DFT results

formula, symmetry, case, theory, remark, result
rutile MgF2, P42/mnm, Si on F's site, DD-RSH-CAM, the host's gap may be too wide, (3−/2−) defect level above the top of the valence band 12.78 eV; (3−/2−) defect level below the bottom of the conduction band 1.43 eV
O-vacancy defect in a-In-Ga-Zn-O of metal composition In:Ga:Zn = 2:1:3 (atomic), -, model 7 (162 atoms/cell), DD-PBE0, a learned potential made the glass; not checked against measurements, "minimax barrier for long-range diffusion starting at the lowest-energy site, charge state +2 1.52 eV"
MoO2(C2H4)F adsorbed on Mo(110), -, -, rev-vdW-DF2, -, minimum Mo-Mo bond length between adsorbate and surface 2.49 Å; nearest surface Mo distance from adsorbate C 2.23 Å; nearest surface Mo distance from adsorbate H 2.04 Å; nearest surface Mo distance from adsorbate O 2.10 Å; intramolecular C–H bond length of the adsorbed species 1.15 Å; intramolecular Mo–C bond length of the adsorbed species 2.33 Å
diamond cubic Si, "Fd-3m, #227", "H–C complex (H_i–C_i), charge 0, spin 1/2, about C1 symmetry, nucleus: H with 1 C at 1.10 Å, part of the defect, 2.33 Å from the atom with the most spin", DD-PBE0 on HSE06 geometries, -, ¹H isotropic hyperfine coupling constant -0.93 MHz; ¹H dipolar hyperfine coupling T (A∥ = a_iso + 2T) 1.19 MHz; Voronoi spin population of the atom 0.003 electrons
"hydroxylated α-Al2O3(0001), with 15.3 bridging OH per nm²", -, "adsorbed product of the step O-H* + Hf(NEtMe)4 → O-Hf(NEtMe)3* + HNEtMe, coverage 0.73 per nm²", r²SCAN on r²SCAN+rVV10 geometries, the product may have lower forms, change in the vacuum energy level from the adsorbate-free to the adsorbate-covered surface 0.67 eV
bare (110) face of NiAl, -, "C atom (bonded to 3 H and Zn; one of 2 alike) of intact adsorbed ZnMe2, adsorbed at an areal density of 1.08/nm²", r²SCAN ΔSCF on r²SCAN+rVV10 geometries, "its lab check passed, but had no case like this; at best metastable, as a reacted form is lower", C 1s core-electron binding energy (CEBE) from EF on a scale anchored to one measured line 282.76 eV
"thermal ALD of Al3Sc on Al/Sc-terminated Al3Sc(111) from Sc(Me-amd)3, then AlH3(N(CH3)3)", -, "doses: 10 Pa for 2 s then 100 Pa for 10 s, with 5 s purges, Me-amd: N,N'-dimethylacetamidinate", a mean-field microkinetic model on rev-vdW-DF2 (worse than guessing on published processes), "this model missed its lab check; the precursor already loosens a ligand as it lands; the model has no sink for the precursor's carbon, so any that stays limits growth; saturation is unsure, as dense layers rebuild the surface; no growth of Al3Sc, with solid AlN favoured; that may be false, as this functional puts deposition too far uphill", "net GPC (Al, 300 °C) 0.00 atoms/nm²; net GPC (Sc, 300 °C) 0.00 atoms/nm²"
excess hydrogen atom in a-Ta50N32O18, -, "in one cell, at the highest saddle of the easiest endless path, with nearby atoms Ta 1.75, Ta 1.77, N 1.89 Å away, without zero-point energy", r²SCAN, not checked against measurements; for H in metallic glasses such barriers are mostly above the measured ones; a learned potential made the glass, "permeation activation energy (per atom, referenced to gas-phase H2) 0.52 eV; diffusion barrier 1.24 eV"